GGA-PBE run on InGa4AlP6 (No. 8) finished: hole mass (harmonic mean over directions) = 0.261 m_e